Computed values

crystal  space group  system  functional  result
La6Mn2InGaS14  P3  spins alternating (0001) planes  HISS  calculated band gap 3.62 eV
RbFeF6  R-3m  spins parallel  EV93  largest single-site spin moment (m_max) 2.383 μB